Calculated properties

* zinc blende boron phosphide, +0.8% (001) biaxial strain: GFN1-xTB (tight binding) elastic strain energy 1.605 meV atom⁻¹, mean in-plane normal stress in the tension-positive convention 2.658 GPa
* Ta3NbAs3P (C2), +2.4% biaxial strain in the (001) plane: SCAN elastic strain energy 24.01 meV atom⁻¹, mean in-plane normal stress in the tension-positive convention 9.210 GPa
* ZrPtS4 (P2/m), +1.2% uniaxial strain along [010]: PBE+D3(BJ) elastic strain energy 1.268 meV atom⁻¹, uniaxial stress σ (positive in tension) 1.760 GPa
* TiMo2CrB4 (Amm2, no. 38), +2% (100) biaxial strain: PET-OMat-S (machine-learned potential) elastic strain energy 12.73 meV atom⁻¹, mean in-plane normal stress in the tension-positive convention 9.944 GPa
* tetragonal pentatantalum trisilicide, +1% (110) biaxial strain: PET-MAD-S 1.6 (machine-learned potential) elastic strain energy 3.677 meV atom⁻¹, mean in-plane normal stress in the tension-positive convention 3.762 GPa
* willemite-II silicon nitride, (001) biaxial strain, ε∥ = -1.5%, ε⊥ = 0: PW91 elastic strain energy 8.145 meV atom⁻¹, mean in-plane normal stress in the tension-positive convention -8.913 GPa
* NaCdSb (Pnma), -1.2% biaxial strain in the (100) plane: SevenNet-0 (machine-learned potential) elastic strain energy 1.124 meV atom⁻¹, mean in-plane normal stress in the tension-positive convention -0.536 GPa
* InGaAlSb3 (P3m1, no. 156), -2% [1-100] uniaxial strain: PBE elastic strain energy 2.409 meV atom⁻¹, uniaxial stress σ (positive in tension) -1.250 GPa
* InGaPAs (P3m1, no. 156), shear strain of +5.4% between the [1-100] and [11-20] directions: PBE elastic strain energy 7.125 meV atom⁻¹, shear stress τ 1.711 GPa
* ordered InSe0.5S0.5 (R3m, no. 160), -1.5% [0001] uniaxial strain: LDA elastic strain energy 0.924 meV atom⁻¹, uniaxial stress σ (positive in tension) -0.549 GPa
* Na2SiO3 (sodium metasilicate) (Cmc21, no. 36), -1% (010) biaxial strain: WC elastic strain energy 0.902 meV atom⁻¹, mean in-plane normal stress in the tension-positive convention -1.136 GPa
* Sc4In3YN8 (Pm, no. 6), -1.6% (001) biaxial strain: PET-MAD-S 1.6 (machine-learned potential) elastic strain energy 8.625 meV atom⁻¹, mean in-plane normal stress in the tension-positive convention -7.278 GPa